With DFT-PBEsol, we obtain for wurtzite GaN with Mg on 16.7% of the cation sites and Nb on 8.33% of the cation sites (stress-free, one quasi-random Ga36Mg8Nb4N48 cell, lowest unconstrained path found for polarization reversal in 48 formula units) (remark: not checked against measurements) a polarisation switching barrier of 94.5 meV per formula unit.

Calculations on polar orthorhombic HfO$_2$ (space group 29) with cation-site Mg at 3.12% and compensating O vacancies on 1.56% of the O sublattice ((111) film, in-plane biaxial strain +3%, a single quasi-random Hf$_{31}$MgO$_{63}$ configuration, best (lowest) unconstrained path found for reversing P in 32 f.u.) with DFT (LDA) (remark: not checked against measurements) yield a polarisation switching barrier of 15.6 meV per formula unit.

With r2SCAN+rVV10, we obtain for Ti-doped polar orthorhombic ZrO$_2$ (Pca2₁) with Ti on 12.5% of cation sites (fully relaxed, one Zr$_{28}$Ti$_4$O$_{64}$ SQS, uniform shift-across (SA) switching path through Pbcm, O passing through the cation planes) (remark: not checked against measurements) a polarisation switching barrier of 101.6 meV per formula unit, a reaction energy of polarization switching, E$_{final}$ − E$_{initial}$, without dopant rearrangement of 0.0 meV per formula unit and a half of the polarisation reversal 2P_s along the c-axis of 70.5 μC/cm².

With DFT-r2SCAN, we obtain for Ti-doped polar orthorhombic Hf$_{0.5}$Zr$_{0.5}$O$_2$ (Pca2₁) with Ti on 6.25% of cation sites ((111) film, in-plane biaxial strain +1%, a single quasi-random Hf$_{15}$Zr$_{15}$Ti$_2$O$_{64}$ configuration, best (lowest) unconstrained path found for reversing P in 32 f.u.) (remark: not checked against measurements) a polarisation switching barrier of 44.4 meV per formula unit.